Sr2Mg2Au (C2/c), 197Au Mössbauer spectrum by r²SCAN => gold quadrupole splitting Δ -0.76 mm/s, EFG Vzz (Au) -6.82 ×10²¹ V/m², Au-site field-gradient asymmetry parameter 0.57
AgAu2Al2 (P4/mbm), 197Au Mössbauer spectrum by r²SCAN => gold quadrupole splitting Δ 0.56 mm/s, EFG Vzz (Au) 5.21 ×10²¹ V/m², Au-site field-gradient asymmetry parameter 0.31